Calculated properties

Task: estimate the LDA result for the (010) surface of Pu2Pt (Pnma) (8.2 Å film).
Answer: density of states within about 0.2 eV of the Fermi level 4.923 states/eV per atom, spin polarisation near the Fermi level 84.10 % and largest spin moment on one atom 4.999 μB

Q: What does PET-OMAD-S (machine-learned potential) give for the (11-20) facet of hexagonal Mo₄GaGeC₂ (P-6m2, No. 187) (7.7 Å film)?
A: The surface energy is 2.28 J/m².